Calculations on an ordered monolayer of the phosphonic acid C4H11O3P (R-PO(OH)2 → RPO3H* + H*, R = butyl, H* on a surface anion) on clean (001) surface of monoclinic ZrO₂ with rev-vdW-DF2 (remark: not checked against measurements; the surface may rebuild to a lower form; a small difference, which magnifies errors; at one density or more, protons moved, so the layer isn't quite the equation's product; at one density or more, includes a rearrangement of the surface) yield a differential reaction energy per molecule from 2.48 to 3.73 molecules/nm² (negative = favorable) of -2.8 eV.
With PBEsol on rescaled r2SCAN geometries, we obtain for a free-standing [100] NW (diameter 1.15 nm) of cubic Al2 Pt1 in Fm3̄m, #225 (Al₂₄Pt₁₂ per period, 36 atoms in total) (remark: this method missed its lab check on elements' work functions; partly reconstructed from the ideal cut) a WF of 4.22 eV.
With ωB97X-D3(BJ), we obtain for an intermediate of the gas-phase ligand exchange Co(acac)2 + SiCl4 → Co(acac)Cl + SiCl3OC(CH3)(CHC(CH3)(O)) (quartet, with both the old and the new bonds; acac: acetylacetonate) a scissile Co–O bond distance of 2.05 Å, a Mayer bond order for the cobalt–oxygen bond that undergoes cleavage in the reaction of 0.48, a scissile Si–Cl bond distance of 2.46 Å, a Mayer bond order for the silicon–chlorine bond that undergoes cleavage in the reaction of 0.56, a Co–Cl distance (bond formed in the reaction) of 2.30 Å and a MBO of the Co–Cl bond that forms in the reaction of 0.60.
With r²SCAN, we obtain for a Zn atom (bonded to 4 O; 2.14 Å from the defect) at interstitial H (charge -1; as a hydroxyl; nearest metals Zn at 2.1 Å, Zn at 2.4 Å, In at 2.7 Å, In at 2.8 Å and In at 2.9 Å) in a-InZnO (In:Zn = 2:1) (remark: such values missed their lab check; a learned potential made the glass; it may ionize in a larger cell; metals trap two of the electrons, and in HSE06 such forms are almost never as stable as charge +1) a ⁶⁷Zn quadrupolar coupling constant C_Q of 36.3 MHz and a quadrupole asymmetry parameter η of 0.65.
Calculations on an O atom (bonded to 3 In and 1 Ga at 1.84 to 2.57 Å) in a-InGaO (In:Ga = 2:1) (quenched, defect-free, sample ID 4) with r2SCAN with semicore states (remark: such values missed their lab check; a learned potential made the glass) yield a C_Q(¹⁷O) of 3.01 MHz.
Calculations on the reaction Ru(tmm)(CO)3* → Ru(tmm)(CO)2* + CO* on Al-terminated RuAl(100) precovered with 3.1 CH3CH(CH2)CH3 per nm² (1.61 nm² cell, tmm: trimethylenemethane) with rev-vdW-DF2 (remark: this method missed its lab check on clean surfaces' barriers; any barrier to entering the layer is left out) yield a transition-state energy relative to the gas-phase reactant of -0.59 eV.
Calculations on a Cr atom (in C5CrO5; bonded to 5 C, and to O of the surface) of the adsorbed product of the step Cr(CO)6 → Cr(CO)5* + CO on SiO₂(101) (α-cristobalite, single SiOH: 4.9 nm⁻²) (areal coverage of 0.61 per square nanometer) with r2SCAN ΔSCF on r2SCAN+rVV10 geometries (remark: not checked against measurements; the product may have lower forms; less sure for a transition metal in a compound) yield an EB(Cr 2p3/2) − EB(Cr 2p3/2 of Cr bonded to 6 C in gas-phase Cr(CO)₆) of -1.14 eV, an initial-state Cr 2p3/2 chemical shift referenced to Cr bonded to 6 C atoms in the free Cr(CO)₆ molecule of -0.58 eV and a Cr 2p3/2 core-level shift minus its initial-state part, relative to Cr bonded to 6 C in gas-phase Cr(CO)₆ of -0.56 eV.
With PBE0-D3(BJ)/SMD//B3LYP-D4 with no outer waters, we obtain for the aqueous conversion of [Mn(C6H5O2)(H2O)4]⁺ (octahedral, sextet, ligand bound by 1 phenolic O and 1 phenolic OH, protonated at coordinated phenolic O) to [Mn(C6H5O2)(H2O)5]⁺ (octahedral, sextet, ligand bound by 1 phenolic O, protonated at phenolic O) (balanced by liquid water; ligand, in any protonation state: catecholate) (remark: not checked against measurements) a ΔG° at 25 °C of 18.8 kJ mol⁻¹.
Calculations on polar o-phase Hf₀.₅Zr₀.₅O₂ (Pca2_1) doped with La on 6.25% of cation sites, with 1.56% of the O sites vacant for charge compensation and a further 3.12% vacant uncompensated (no applied stress, one quasirandom Hf₁₅Zr₁₅La₂O₆₁ supercell, single-domain homogeneous reversal by way of the T phase (P4_2/nmc)) with HSE06 on r2SCAN+rVV10 geometries (remark: not checked against measurements; the tetragonal structure is distorted) yield a transition-state energy for polarization switching, relative to the initial polar state of 59.0 meV per formula unit.
With PBEsol on HSE06 geometries, we obtain for a zinc atom occupying an indium lattice site complexed with a nitrogen atom occupying an oxygen lattice site (Zn_In–N_O) in bixbyite In₂O₃ in Ia3̄, #206 (charge +1, spin 1/2, on the In site with 6 O at a mean 2.19 Å, about C1 symmetry, nucleus: In with 5 O at 2.09 to 2.19 Å, 3.44 Å from the atom with the most spin) (remark: the isotropic part lacks core polarization) an isotropic hyperfine coupling constant a_iso for ¹¹⁵In of -2.98 MHz and an axial component of the ¹¹⁵In hyperfine tensor, (A∥ − a_iso)/2 of 1.90 MHz.
With HSE06, we obtain for Al on C's site next to N on C's site in C in Fd-3m (charge -1, spin 1/2, about Cs symmetry, nucleus: C with 4 C at 1.52 to 1.56 Å, 4.17 Å from the atom with the most spin, mean of 2 alike) an A_iso(¹³C) of 13.1 MHz, a dipolar part of the ¹³C hyperfine interaction, (A∥ − A_iso)/2 of 0.95 MHz, a spin density integrated over the atom's Voronoi cell of 0.009 electrons, an integrated s spin density inside the atomic PAW sphere of 0.002 electrons and a p-projected spin magnetization within the atom's PAW sphere of 0.003 electrons.
Calculations on a Zn atom (bonded to 4 O; 3.49 Å from the defect) at an O vacancy holding one H (charge -1; as H on metal; the missing O was bonded to 2 Ga and 2 Zn; nearest metals Ga at 1.1 Å, Ga at 1.7 Å, Zn at 2.3 Å, Zn at 2.4 Å and Zn at 3.5 Å) in a-GaZnO (Ga:Zn = 1:1) with LAK on r2SCAN geometries (remark: such values missed their lab check; a learned potential made the glass; metals trap two of the electrons) yield a ⁶⁷Zn quadrupolar coupling constant C_Q of 20.4 MHz.
Calculations on W substituted at the Ru position in non-crystalline Ru₅₀Ta₅₀ (average over sites) with RPBE on r2SCAN geometries (remark: the same calculation in r2SCAN missed its lab check; a learned potential made the glass; only 1 site gave a value; sites were chosen for an easy hop of the host's atom) yield an Ea(vacancy hop) − Ea(Ru self-hop), from barrier difference minus vacancy binding of 0.02 eV.
Calculations on a Ga atom (bonded to 5 O; 2.79 Å from the defect) at an O vacancy (charge +2; the missing O was bonded to 1 In and 2 Ga; nearest metals In at 2.4 Å, Ga at 2.5 Å, Ga at 2.6 Å, Ga at 2.8 Å and Ga at 3.2 Å) in a-InGaO (In:Ga = 1:2) with r²SCAN (remark: not checked against measurements; a learned potential made the glass; includes a lasting rearrangement of the glass; without the cell's charged background, about 0.2 eV higher per unit of positive charge; with the core hole its sign may differ) yield an initial-state Ga 1s core-level binding energy shift relative to the Ga average in the defect-free film of -0.10 eV and an initial-state contribution to the Ga 1s binding energy shift, referenced to the same atom with no defect present of 0.22 eV.
Calculations on Ga migration by the vacancy mechanism in Hf in P63/mmc (on Hf's site, paired with a vacancy of Hf) with r²SCAN (remark: not checked against measurements) yield a barrier to migration parallel to the (001) plane of 0.90 eV, an upper-bound activation energy for migration in three dimensions of 1.04 eV, a highest transition-state energy among the impurity hops, referenced to the ground-state impurity–vacancy complex of 0.82 eV and a binding energy of the solute–vacancy pair (positive values mean binding) of 0.06 eV.
With LAK on r2SCAN geometries, we obtain for a Zn atom (bonded to 4 O at 1.91 to 2.05 Å) (the lower in coupling of 2 such) in a-InZnO (In:Zn = 1:5) (quenched, defect-free, sample ID 4) (remark: such values missed their lab check; a learned potential made the glass) a ⁶⁷Zn quadrupolar coupling constant C_Q of 20.4 MHz.
With r²SCAN, we obtain for an In atom (bonded to 5 O; 3.55 Å from the defect) at interstitial H (charge -1; as a hydroxyl; nearest metals In at 2.6 Å, In at 2.6 Å, In at 2.9 Å, In at 3.2 Å and In at 3.5 Å) in a-InGaO (In:Ga = 3:1) (remark: not checked against measurements; a learned potential made the glass; metals trap two of the electrons, and in HSE06 such forms are almost never as stable as charge +1; without the cell's charged background, about 0.2 eV higher per unit of positive charge; with the core hole its sign may differ) an initial-state In 1s core-level binding energy shift relative to the In average in the defect-free film of 0.32 eV and an initial-state contribution to the In 1s binding energy shift, referenced to the same atom with no defect present of 0.49 eV.
Calculations on a shorted capacitor of wurtzite Zn0.67Mg0.33O (0001) between Si-ended NiSi2(111) electrodes (8 cation planes thick, ordered alloy with zigzag chains of the rarer cation, fluorite-type NiSi2 strained to fit the film, abrupt single-domain model) with r2SCAN+rVV10 (remark: the same calculation in HSE06 missed its lab check; carriers spilled into the film in r2SCAN+rVV10, so barriers and fields reflect a pinned band edge, not the interface) yield an electron injection barrier at the electrode from which the polarization points away of -0.30 eV, a φBn at the interface where P points from the film into the electrode of -0.30 eV, a φBp at the interface where P points from the electrode into the film of 2.45 eV and a hole barrier Φh at the interface with positive bound polarization charge of 2.45 eV.
Calculations on KTaO₃ (perovskite) ((110) film at 0% biaxial strain, space group Pm-3m, pseudocubic axes a ≤ b, single domain at 0 K and fixed strain) with LDA (remark: the same calculation in r2SCAN+rVV10 missed its lab check; the soft mode is very sensitive to the pseudopotentials) yield a Tr(ε_static)/3 of 158, a static εr perpendicular to the film surface of 161, a zero-frequency relative permittivity along a of 159, a static εr along b of 159 and a static permittivity εc of 158.
Calculations on interstitial N₂ in an amorphous In–Ga–Zn oxide with atomic ratio In:Ga:Zn = 3:1:1 (averaged over sites lining the voids) with HSE06 (relaxed in HSE06) + transition-state theory with r2SCAN prefactors (remark: a learned potential made the glass; not checked against measurements; a lower hop is often missed; one hop doesn't show how mobile it is) yield a log10 of the lowest-energy-barrier N₂ hop rate per second at 100 °C (charge 0) of -17.9, a log10 of the lowest-energy-barrier N₂ hop rate per second at 250 °C (charge 0) of -9.3 and a log10 of the lowest-energy-barrier N₂ hop rate per second at 400 °C (charge 0) of -4.5.
With r²SCAN, we obtain for an yttrium atom occupying an indium lattice site (Y_In) in In1 P1 (net charge 0 e) (remark: such values missed their lab check, which had only other elements; one k-point can split like atoms by about 0.3 eV) a P 2p core-electron binding energy shift ΔCEBE referenced to defect-free bulk (initial-state model, mean of 4 atoms at a distance of 2.7 Å from the defect centre) of -0.44 eV, an In 3d core-electron binding energy shift ΔCEBE referenced to defect-free bulk (initial-state model, mean of 11 atoms at a distance of 4.2 Å from the defect centre) of 0.00 eV and a P 2p core-electron binding energy shift ΔCEBE referenced to defect-free bulk (initial-state model, mean of 4 atoms at a distance of 4.9 Å from the defect centre) of 0.02 eV.
Calculations on Bi migration by the vacancy mechanism in TiSi2 in Cmcm (on Si's site, paired with a vacancy of Si, axes a < c < b, rich limits set by the pure elements or spontaneous vacancies, ignoring other compounds) with optB86b-vdW on r2SCAN geometries (remark: the same calculation in r2SCAN missed its lab check; diffusion in real samples may be far faster) yield an activation energy of diffusion with equilibrium vacancies, Ti-rich of 0.21 eV and an activation energy of diffusion with equilibrium vacancies, Si-rich of 1.06 eV.
Calculations on polar orthorhombic (Pca21) HfO2 with Eu on 18.8% of the cation sites and compensating vacancies on 4.69% of the O sites (stress-free, one quasi-random Hf26Eu6O61 cell) with r2SCAN+rVV10 (remark: the polar phase is strongly distorted; a more distorted form of the stress-free polar phase is lower) yield a mean Bader charge on Eu atoms of 2.21 e, a mean Bader charge on Hf atoms of 2.72 e and a mean Bader charge on O atoms of -1.37 e.
Calculations on Ta-N bond rupture in aqueous solution for the cluster TaO(OH)₂-NHTaO(OH)₂ (model of the oxidized Ta nitride surface) attacked by HO₂⁻ with its O-O bond left intact (extra explicit waters: 3, etchant: 1 M, path: new group binds to the metal first) with B3LYP-D4/C-PCM (remark: this method missed its lab check; the metal has fewer neighbors than in many solids, so may react far more easily than its film; the metal may hold too few waters; ωB97M-V's barriers on metals are below measured ones; forms with a further bridge, which can be much lower, were left out) yield an increase in Gibbs energy at 25 °C across the pair of points setting the barrier in ωB97M-V of 62.8 kJ mol⁻¹.
With DD-PBE0 on HSE06 geometries, we obtain for C on N's site next to Zn on Al's site in wurtzite AlN in P63mc (charge -1, spin 1/2, about C3v symmetry, nucleus: N with 4 Al at 1.88 to 1.92 Å, 2.97 Å from the atom with the most spin, mean of 3 alike) an isotropic ¹⁴N hfcc of 5.95 MHz, a ¹⁴N dipolar HFCC A_dip (A∥ = A_iso + 2A_dip) of 1.88 MHz, a ¹⁴N nuclear quadrupole coupling constant of 0.11 MHz and a spin density integrated over the atom's Voronoi cell of 0.034 electrons.
Calculations on As_Se in free-standing monolayer GaSe with r2SCAN+rVV10 (remark: not checked against measurements) yield a formation energy of the neutral defect relative to solid As and solid Se of 1.80 eV.
With HSE06 + one-dimensional multiphonon theory, we obtain for C on Al's site in α-Al2O3 in R-3c (net spin 1 μB at charge 0 and 0 μB at charge -1) (remark: it has rearranged away from the named sites; depends on where the coupling is taken; such values missed their lab check badly, and real capture can be far faster) an electron capture cross-section σn at room temperature via direct multiphonon emission, defect charge q = 0 before capture of 2e-14 cm², an electron capture cross-section σn at 150 K via direct multiphonon emission, defect charge q = 0 before capture of 2.6e-14 cm², an electron capture cross-section σn at 450 K via direct multiphonon emission, defect charge q = 0 before capture of 1.7e-14 cm², a Cn (300 K, direct multiphonon capture, defect charge q = 0 before capture) of 3.7e-07 cm³/s and an apparent activation energy for thermally activated electron capture, from σn(T) near 300 K, capture at charge 0 of -0.01 eV.
With r²SCAN, we obtain for a Ga atom (with a share of the trapped electrons; neighbours O at 1.81, 1.85 and 2.02 Å; nearest metal Ga at 2.40 Å; 1.7 Å from the defect) at an O vacancy with one H 2.3 Å away (charge -1; as H on metal; the missing O was bonded to 3 Ga; the metals nearest to the vacant site are Ga at 1.0 Å, Ga at 1.7 Å, Ga at 3.0 Å, Ga at 3.5 Å and Ga at 3.6 Å) in amorphous-phase Ga₂O₃ (remark: such values missed their lab check; a learned potential made the glass; metals trap two of the electrons; includes a lasting rearrangement of the glass) a gallium-71 quadrupolar coupling C_Q of 40.6 MHz and a quadrupole asymmetry parameter η of 0.25.
With HISS, we obtain for F_O in amorphous In-Ga-Zn-O (In:Ga:Zn = 1:3:2) (O site originally coordinated by three Ga atoms at 1.85, 1.87 and 1.89 Å) (remark: a learned potential made the glass; not checked against measurements; one site in one model) a Fermi level, counted upwards from the conduction band minimum, at which the ion takes two electrons and parts into a neutral O vacancy and a distant ion (charge +1) of -0.13 eV.
Calculations on the band of the Si-H stretch of SiH bonded to three Si (one mode per cell) at the reacting site before the step N-H* + Hf(NEtMe)4 → N-Hf(NEtMe)3* + HNEtMe on Si(100)-(2×1) surface made up of H–Si–Si–NH₂ dimers with all NH₂ groups on one side of the row (1.2 nm² per periodic cell) with rev-vdW-DF2 yield a ν̃_harm of 2047 1/cm.
Calculations on InP (F-43m) with Sn replacing 1.56% of the P atoms (3.1×10²⁰ cm⁻³) (ordered doping with neutral centers, lattice parameters constrained to undoped r2SCAN+rVV10 values, excluding spin-orbit coupling) with LAK on r2SCAN geometries (remark: not checked against measurements; its carriers are neither clearly free nor bound) yield a magnetic moment per impurity atom of 0.97 μB, an atom-resolved magnetic moment M(Sn) of 0.19 μB and a magnetic moment on the nearest neighbors of Sn of 0.10 μB.
With LAK with a full core hole on r2SCAN geometries, we obtain for an O atom (neighbours Zn at 1.93 Å (which has 4 O), Zn at 1.94 Å (3 O), Zn at 1.98 Å (4 O), In at 2.34 Å (6 O)) in amorphous phase of InGaZnO₄ (270 K/ps quench) (pristine structure from quench run 6, 1 eV line broadening, absolute energy scale set by the measured peak of ZnO) (remark: such values missed their lab check; a learned potential made the glass) an O K-edge XAS peak position (5th of 5 peaks) of 546.3 eV.